DFT results

Ga4Ni4RuFe3Mn4 (space group #215); PBEsol; energy of mixing from MnRuNiGa and MnFeNiGa in the F-43m structure: -0.850 meV/atom; shear modulus (Hill average): 90.91 GPa; Young's modulus (Hill average): 238.3 GPa; highest zone-centre vibration of the computed cell: 302.2 cm⁻¹; Poisson's ratio (Hill average): 0.311; longitudinal speed of sound in a polycrystal: 6.090 km/s